Calculated properties

Compound, System, Method, Remark, "E_form,min + E_mig (long-range), charge +1 [eV]"
H_i in amorphous InGaZnO4 with a low mass density of 5.53 g/cm³, "168-atom cell, configuration 2, Fermi energy at the conduction band edge, ½H2 reference", HSE06 (relaxed in HSE06), "a learned potential made the glass; the activation energy is too high, to judge by measurements", 0.39